wurtzite AlN(0001) capacitor with short-circuited Pt(111) electrodes, 8 cation planes thick, fcc Pt strained to fit the film, abrupt single-domain model, with 1/3 N removed for each outermost cation at its top interface, at the bottom electrode | RPBE on r2SCAN+rVV10 geometries (remark: the same calculation in r2SCAN+rVV10 missed its lab check; an electrode reconstructed; includes any change in the interface's bonding) | electron barrier change ΔΦ_n upon polarization switching (away from the electrode minus toward it) 0.00 eV
a shorted capacitor of tetragonal (P4mm) PbTiO3 (001) between VN(001) electrodes, 16 cation planes thick, ending in TiO2 below and PbO above, rock-salt VN strained to fit the film, abrupt single-domain model, at the top electrode | PBEsol on r2SCAN+rVV10 geometries (remark: the same calculation in r2SCAN+rVV10 missed its lab check; the electrode is strained by up to 5.3%; sensitive to spin; carriers spilled into the film in r2SCAN+rVV10, so barriers and fields reflect a pinned band edge, not the interface; electrons in the film probably pin an interface's barrier; sensitive to the k-mesh; includes any change in the interface's bonding) | electron barrier change ΔΦ_n upon polarization switching (away from the electrode minus toward it) -0.05 eV